BaCa2Ti3O9 (Cmmm) by DFT-PBE (remark: doubtful: it includes the strain energy of another functional's geometry) -> formation enthalpy -3.04 eV atom⁻¹
ordered Rb0.5Na0.5H (P4/mmm) by DFT-r2SCAN -> formation enthalpy -0.16 eV atom⁻¹
ordered Mg0.5Zn0.5O (Pmn2_1) by DFT-PBE -> formation enthalpy -2.09 eV atom⁻¹
TaNb3Sb4 (Pmm2) by DFT-PBEsol (remark: doubtful: it includes the strain energy of another functional's geometry) -> formation enthalpy -0.15 eV atom⁻¹
BaCO3 (Pnma) by SevenNet-l3i5 (machine-learned potential) -> formation enthalpy -2.25 eV atom⁻¹ [measured: formation enthalpy = -1218.8 kJ/mol (witherite, 298.15 K)]
SnHfSiO6 (P222_1), P2221 chemical order, 0% hetero-pairs by revPBE -> formation enthalpy -2.22 eV atom⁻¹
La2ScAlO6 (P4/mmm) by DFT-PBE -> formation enthalpy -3.33 eV atom⁻¹
Ga5P3AsSb (Cm) by DFT (LDA) (remark: doubtful: it includes the strain energy of another functional's geometry) -> formation enthalpy -0.28 eV atom⁻¹
Hf2TiC3 (I4/mmm) by DFT (LDA) -> formation enthalpy -0.94 eV atom⁻¹
Cd6SeTe5 (Cmmm) by DFT-r2SCAN -> formation enthalpy -0.42 eV atom⁻¹
L12 PdCu3 (Pm-3m) by DFT (LDA) -> formation enthalpy -0.10 eV atom⁻¹
ordered SnSe0.5Te0.5 (C2/m) by DFT (LDA) (remark: doubtful: it includes the strain energy of another functional's geometry) -> formation enthalpy -0.27 eV atom⁻¹
In2NP (P-6m2) by PET-OMat-S (machine-learned potential) (remark: doubtful: it includes the strain energy of another functional's geometry) -> formation enthalpy 0.69 eV atom⁻¹
Pb2Si3C5 (Cm) by DFT-PBE -> formation enthalpy 0.55 eV atom⁻¹
ordered GeS0.5Se0.5 (P4/mmm) by r²SCAN+rVV10 (remark: doubtful: it includes the strain energy of another functional's geometry) -> formation enthalpy -0.18 eV atom⁻¹
LiCuH2 (P4/mmm) by MACE-MPA-0 (machine-learned potential) -> formation enthalpy -0.15 eV atom⁻¹
Ga5AlN6 (Pm) by DFT (LDA) (remark: doubtful: it includes the strain energy of another functional's geometry) -> formation enthalpy -0.87 eV atom⁻¹
Hg6SeTe5 (P2/m) by PET-OMAD-S (machine-learned potential) -> formation enthalpy -0.07 eV atom⁻¹
AlCd2InO5 (P6_3/mmc) by SevenNet-0 (machine-learned potential) -> formation enthalpy -1.47 eV atom⁻¹
SnTi3Te8 (P-4) by DFT-PBEsol -> formation enthalpy -0.41 eV atom⁻¹
In2GaAlO6 (Cm) by DFT-PBEsol -> formation enthalpy -2.00 eV atom⁻¹
SnGeBi2Te5 (R3m) by DFT (LDA) -> formation enthalpy -0.16 eV atom⁻¹
orthorhombic InS, relaxed from the Pnnm structure by DFT (LDA) -> formation enthalpy -0.69 eV atom⁻¹ [measured: formation enthalpy = -138.1 kJ/mol, or -0.7157 eV/atom (298.15 K)]
Ru3CoAl6 (P3m1) by PET-OMat-S (machine-learned potential) -> formation enthalpy -0.42 eV atom⁻¹